InAlP2 [P-4m2], Rh on In's site; r2SCAN (remark: this charge state isn't settled); d_min(Rh–P), q = 0 2.32 Å; displacement of Rh from the lattice site in charge state 0 0.03 Å; d_min(Rh–P), q = -1 2.31 Å; displacement of Rh from the lattice site in charge state -1 0.03 Å; d_min(Rh–P), q = -2 2.34 Å; displacement of Rh from the lattice site in charge state -2 0.03 Å